Calculated properties

C on B's site next to interstitial H in h-BN in P63/mmc (at the measured lattice, charge +1, spin 1/2, about C3v symmetry, nucleus: N with 3 B at 1.43 to 1.46 Å, 3.23 Å from the atom with the most spin, mean of 3 alike) was studied in HSE06 (remark: this charge is never the stable one), where its isotropic part of the nitrogen-14 hyperfine tensor equals 1.38 MHz, its ¹⁴N anisotropic hyperfine constant b (A∥ = a + 2b) equals 1.72 MHz, its ¹⁴N NQCC equals -0.09 MHz, its integrated spin magnetization in the atom's Voronoi volume equals 0.033 electrons, its s-orbital spin population in the atom's PAW sphere equals 0.001 electrons and its atomic p spin population ρp (PAW sphere) equals 0.024 electrons.